Computed values

K2Ti4O9 [C2/m] | r2SCAN+rVV10 | shear modulus 41 GPa | modulus of elasticity 106 GPa
HfNbInC [P63mc] | r2SCAN | shear modulus 102 GPa | modulus of elasticity 252 GPa
Pd3Te8 [R-3] | r2SCAN+rVV10 | shear modulus 32 GPa | modulus of elasticity 83 GPa
CaCdZn<sub>2</sub>Se<sub>4</sub> [I-4] | r2SCAN+rVV10 | shear modulus 13 GPa | modulus of elasticity 36 GPa